{"formula": "tetragonal MgLaRhSi2 (magnesium lanthanum rhodium silicide)", "sg": "I-4m2, #119", "case": "Sn_Si, substitution level 1/10", "xc": "r2SCAN+SOC", "remark": "doubtful: it includes the strain energy of another functional's geometry", "substitution energy E_sub [eV]": 0.5}
{"formula": "Mg6Pt2Ag", "sg": "P-3m1", "case": "(10-11) surface, 7.2 Å film", "xc": "HSE06", "remark": "doubtful: it includes the strain energy of another functional's geometry", "surface formation energy [J m⁻²]": 0.9}
{"formula": "monoclinic CrITe2", "sg": "C2/m, #12", "case": "free-standing 2D crystal, 2-layer stack", "xc": "HISS", "VBM depth below vacuum [eV]": 5.8}
{"formula": "tetragonal BaMgPt2Al intermetallic", "sg": "I-4m2, #119", "case": "(100) slab, film 8.6 angstroms in thickness", "xc": "LDA", "workfunction [eV]": 3.0}
{"formula": "tetragonal MgFeNi2C (magnesium iron nickel carbide)", "sg": "P4/mmm, #123", "xc": "PBEsol", "bulk modulus B [GPa]": 197}
{"formula": "triclinic RbCN4HO", "sg": "P-1, #2", "case": "P_C, substitution level 1/6", "xc": "LDA", "M_tot per cell [μB]": 1, "largest single-site spin moment (m_max) [μB]": 0.400}
{"formula": "cubic YScAgZn intermetallic", "sg": "F-43m, #216", "xc": "r2SCAN", "lattice parameter along the a axis [Å]": 6.994, "calculated density [g/cc]": 5.963, "average nearest-neighbor distance ⟨d_NN⟩ [Å]": 3.028, "shortest interatomic distance [Å]": 3.028}
{"formula": "orthorhombic Tl2TiO3 (thallium titanium oxide)", "sg": "Pnma, #62", "case": "(100) slab, film 18.9 angstroms in thickness", "xc": "r2SCAN", "VBM depth below vacuum [eV]": 5.1}
{"formula": "monoclinic TaCoTe2 (tantalum cobalt telluride)", "sg": "P21/c, #14", "case": "free-standing 2D crystal, 2-layer stack", "xc": "r2SCAN+D3(BJ)", "average nearest-neighbor distance ⟨d_NN⟩ [Å]": 2.529, "vertical distance between the top and bottom atoms [Å]": 12.02, "average spacing between neighboring layers [Å]": 7.409}
{"formula": "tetragonal MgHfIr2 intermetallic", "sg": "P4/mmm, #123", "xc": "PET-MAD-S 1.6 (machine-learned potential)", "elastic stiffness constant C44 [GPa]": 94.48, "isotropic Poisson ratio (VRH)": 0.313, "v_L (polycrystal) [km s⁻¹]": 4.116, "polycrystalline shear wave velocity [km s⁻¹]": 2.147, "elastic Debye temperature θ_D [K]": 282.8}
{"formula": "VMoF6", "sg": "R-3", "xc": "r2SCAN", "largest single-site spin moment (m_max) [μB]": 1.925}
{"formula": "D019 Ti3Sn", "sg": "P63/mmc", "xc": "PBEsol", "N(E) within ~0.4 eV of E_F [states/eV per atom]": 1.206}
{"formula": "WTi3Mo2C6", "sg": "C2/m", "case": "neutral C vacancy (next to 2 Mo, 3 Ti and 1 W), 36-atom cell, from the pure elements", "xc": "PBEsol", "formation energy [eV]": -0.2}
{"formula": "tetragonal LaRhSn5 intermetallic", "sg": "P4/mmm, #123", "case": "In_Sn (11-fold site), substitution level 1/20", "xc": "HSE06", "remark": "doubtful: it includes the strain energy of another functional's geometry", "substitution energy E_sub [eV]": -0.4}
{"formula": "Zr3GeN", "sg": "Cmcm", "case": "C substituting for N, 1 in 6", "xc": "r2SCAN+D3(BJ)-ATM", "N(E) within ~0.4 eV of E_F [states/eV per atom]": 0.446}
{"formula": "trigonal ordered Cs0.5Rb0.5CdP(11-20) surface", "sg": "P-3m1, #164", "case": "film 8.8 angstroms in thickness", "xc": "HISS", "VBM depth below vacuum [eV]": 3.9}